r2SCAN+D3(BJ)+SOC run on Cs2Ga2SeTe3 (space group C2) finished: hole eff. mass (directional harmonic avg.) = 0.678 m_e
DFT (r2SCAN) run on Ba₃SrTaNbO₉ (space group P3m1, no. 156) finished: hole eff. mass (directional harmonic avg.) = 1.863 m_e, highest Γ-point phonon frequency of the simulation cell = 834.9 1/cm
DFT (r2SCAN) run on Cd₄Zn₂Se₅Te (space group Cm, no. 8) finished: hole eff. mass (directional harmonic avg.) = 0.281 m_e
DFT (r2SCAN) run on Ga₂Ge₂O₇ (space group Fd-3m, no. 227) (remark: doubtful) finished: hole eff. mass (directional harmonic avg.) = 1.593 m_e
TASK run on Au₂MgSiSe₂Te₂ (space group C2, no. 5) finished: hole eff. mass (directional harmonic avg.) = 0.675 m_e
r2SCAN+D3(BJ) run on CdPSeS₂ (space group C2/m, no. 12) finished: hole eff. mass (directional harmonic avg.) = 0.791 m_e
WC run on rock-salt CsF (space group Fm-3m, no. 225) finished: hole eff. mass (directional harmonic avg.) = 1.864 m_e
DFT (LDA) run on K5BrI4 (space group I4/mmm) finished: hole eff. mass (directional harmonic avg.) = 1.169 m_e